{"compound": "monoclinic HfO2", "system": "point defect Fe_i, charge +2, spin 2, about Ci symmetry, nucleus: Hf with 7 O at 2.03 to 2.24 Å, 3.79 Å from the atom with the most spin, mean of 2 alike", "method": "HSE06", "remark": "hardly checked against measurements for such a metal; the isotropic part lacks core polarization", "smallest-magnitude principal value of the ¹⁷⁷Hf hyperfine tensor [MHz]": 1.36, "¹⁷⁷Hf principal hyperfine coupling constant (middle by magnitude) [MHz]": 1.42, "largest-magnitude principal value of the ¹⁷⁷Hf hyperfine tensor [MHz]": 2.01}